{"formula": "freestanding (011)-oriented monoclinic HfO₂ (P21/c) thin film with a thickness of 8 cation layers", "case": "NH-for-O exchange at a coverage of 1 per 37 Å² on each surface", "xc": "r²SCAN on r²SCAN+rVV10 geometries", "remark": "not checked against measurements", "E_surf (mean of both faces, relative to the crystal and free NH3 and H2O at 0 K) [J/m^2]": 2.19, "ΔE vs. bulk m-phase (P21/c) and free NH₃ and H₂O at 0 K [meV per cation]": 635.9, "energy per O-to-NH exchange on the clean film by reaction with NH₃ and loss of H₂O (products minus reactants) [eV]": 1.012}
{"formula": "a free-standing (-101) film of 8 cation layers cut from monoclinic (P21/c) Hf0.5Zr0.5O2", "case": "Hf and Zr in alternate planes, with 1 × (O replaced by NH) on each face per 35 Å² cell", "xc": "LDA on r²SCAN+rVV10 geometries", "remark": "not checked against measurements", "E_surf (mean of both faces, relative to the crystal and free NH3 and H2O at 0 K) [J/m^2]": 2.06, "ΔE vs. bulk m-phase (P21/c) and free NH₃ and H₂O at 0 K [meV per cation]": 563.4, "energy per O-to-NH exchange on the clean film by reaction with NH₃ and loss of H₂O (products minus reactants) [eV]": 1.056}
{"formula": "a free-standing (010) film of 4 cation layers cut from antipolar orthorhombic (Pbca) ZrO2", "case": "indexed on a 10.1 × 5.3 × 5.1 Å cell, bare", "xc": "LDA on r²SCAN+rVV10 geometries", "remark": "not checked against measurements", "E_surf (mean of both faces) [J/m^2]": 1.76, "excess energy over the monoclinic bulk crystal (space group P21/c) [meV per cation]": 730.7, "bulk energy of the parent phase with respect to monoclinic P21/c bulk [meV per cation]": 26.4, "absolute electrostatic potential energy difference between the vacuum regions on either side of the slab [eV]": 0.00}
{"formula": "freestanding AlN thin film with (112̄0) orientation and 5 cation layers derived from the wurtzite structure (P63mc)", "case": "without adsorbed species", "xc": "r²SCAN+rVV10", "remark": "not checked against measurements", "E_surf (mean of both faces) [J/m^2]": 2.74, "energy referenced to the bulk hexagonal wurtzite (P63mc) crystal [meV per cation]": 914.1, "absolute electrostatic potential energy difference between the vacuum regions on either side of the slab [eV]": 0.00}
{"formula": "unsupported 7-cation-layer slab model of the brookite TiO₂ (001) surface", "case": "9.2 x 5.4 x 5.1 Å reference cell for hkl, uncovered surfaces", "xc": "PBEsol on r²SCAN+rVV10 geometries", "remark": "not checked against measurements", "E_surf (mean of both faces) [J/m^2]": 1.03, "absolute electrostatic potential energy difference between the vacuum regions on either side of the slab [eV]": 0.00}
{"formula": "NbAl₃ (niobium trialuminide)", "sg": "#139", "case": "(211) slab, outer planes as cut: Al/Al/Al/Nb at depths of 0.0/0.4/0.8/1.3 Å, axes: 3.8 × 3.8 × 8.6 Å", "xc": "r²SCAN+rVV10//rev-vdW-DF2", "remark": "not checked against measurements", "E_surf (at mid-range chemical potentials) [J/m^2]": 2.10}
{"formula": "Al3Sc", "case": "(223) surface, L12 structure, unreconstructed, vicinal to (111), second lowest-energy edge termination in PBEsol at midway chemical potentials, whose least coordinated atom is Al with 7 neighbours, with 0.33 fewer Sc atoms per period than the crystal and its terraces would have", "xc": "r²SCAN+rVV10 on rescaled PBEsol geometries", "remark": "not checked against measurements", "E_surf (chemical potentials midway between the pure elements' limits) [J/m^2]": 1.70}
{"formula": "unsupported (010) thin film of β-phase (C2/m) Ga₂O₃ with a thickness of 10 cation layers", "case": "12.2 x 3.0 x 5.8 Å reference cell for hkl, uncovered surfaces", "xc": "r²SCAN+rVV10", "remark": "not checked against measurements", "E_surf (mean of both faces) [J/m^2]": 1.78, "energy relative to the bulk β (C2/m) phase [meV per cation]": 384.2, "absolute electrostatic potential energy difference between the vacuum regions on either side of the slab [eV]": 0.00}